First-principles data

| Compound | Case | Method | Remark | Result |
|---|---|---|---|---|
| Si3Ge (P-4m2) with As on 1.04% of the Si sites (3.8×10²⁰ cm⁻³) | ordered alloy, periodic array of neutral dopants, site beside 2 Si and 2 Ge, at the undoped r2SCAN lattice, site symmetry mm2, no spin-orbit coupling | LAK on r²SCAN geometries | not checked against measurements | calculated band gap of the undoped host 0.928 eV |
| β-Si₃N₄(101̄0) with 4.5 NH₂/nm² and 4.5 NH/nm² | band of the symmetric N-H stretch of hydrogen-bonded NH2 bonded to Si (one mode per cell) at the reacting site after the step N-H* + SiMe3(NMe2) → N-SiMe3* + HNMe2, A_cell = 1.3 nm² | DFT (PBEsol) | the product may have lower forms | mean length of the stretching bonds 1.032 Å |
| amorphous In-Zn-O with In:Zn = 1:5 | O atom (neighbours Zn at 1.94 Å (which has 3 O), Zn at 1.97 Å (4 O), Zn at 2.04 Å (4 O), In at 2.14 Å (5 O); 2.63 Å from the defect) at interstitial H (charge -1; as H on metal; nearest metals Zn at 1.6 Å, Zn at 1.6 Å, Zn at 2.6 Å, Zn at 2.7 Å and Zn at 2.9 Å) | LAK ΔSCF on r²SCAN geometries | not checked against measurements; a learned potential made the glass; the structure isn't a minimum in HSE06; usually not the lowest form at this charge; includes a lasting rearrangement of the glass; without the cell's charged background, about 0.2 eV higher per unit of positive charge | core-level O 1s binding-energy shift (relative to its element's mean in the defect-free film) -0.03 eV |
| α-cristobalite SiO2(101) with 4.9 single silanols per nm² | band of the skeletal bend at C bonded to three C and Ru (mixed with the C-C stretch of CH3 bonded to C; the highest in wavenumber of 4 such; one mode per cell) at the reacting site after the step O-H* + Ru(EtCp)(dmpd) → O-Ru(dmpd)* + EtCpH (dmpd = 2,4-dimethylpentadienyl), 1.6 nm² cell | r²SCAN+rVV10 | the product may have lower forms | share of the named motion in the band 24 % |
| CuCl(110) | reaction Cu(CH3)* → Cu vacancy + Cu(CH3)(g) at a top Cu atom (originally bonded to 3 Cl), 1.60 nm² cell | rev-vdW-DF2//r²SCAN+rVV10 | not checked against measurements; the whole slab distorted, so it may not be the real surface | desorption energy of the etch product 2.06 eV |
| Si dangling bond with mixed Ge/O/Si backbonding near the interface of a HfO₂/SiO₂ stack on Si₀.₅Ge₀.₅(001) pseudomorphic to Si | 0.4 Å into the Si0.5Ge0.5 from interface 4, the lower (001) face of Si0.5Ge0.5 against SiO2, total charge 0, reaction: Si-H + H′2 → Si-H′ + HH′ | r²SCAN+rVV10 + transition-state theory with a kT/h prefactor | one path at one site in one model; the same calculation in HSE06 missed its lab check | log10 of the zero-point-corrected forward rate per second (at 125 °C) -16.1; log10 of the zero-point-corrected forward rate per second (at 400 °C) -4.0 |
| gaseous GaMe3(thf)⁻ | doublet, in loosely held pieces, anion of: trimethyl(tetrahydrofuran)gallium | ωB97X-D3(BJ) | the ion is at best metastable | shortest Ga-C distance 2.035 Å; Ga-O distance 5.550 Å |
| (010) YF₃ surface | reaction YBr* + F* + SiBr4(g) → YBr2* + SiFBr3(g) at a top Y atom (originally bonded to 8 F), A = 1.66 nm² per surface cell | RPBE//r²SCAN+rVV10 | not checked against measurements | reaction energy of the ligand's uptake -0.10 eV |